{"compound": "ScAg5", "space_group": "P4/mmm", "method": "PBEsol", "bulk modulus [GPa]": 108}
{"compound": "Mg3Cd3Se5Te", "space_group": "#156", "method": "MACE-MPA-0 (machine-learned potential)", "bulk modulus [GPa]": 41}
{"compound": "BaRh2Mg3", "space_group": "#191", "method": "PBEsol", "bulk modulus [GPa]": 62}
{"compound": "Ga2AlNAs2", "space_group": "Cm", "method": "PBEsol", "bulk modulus [GPa]": 90}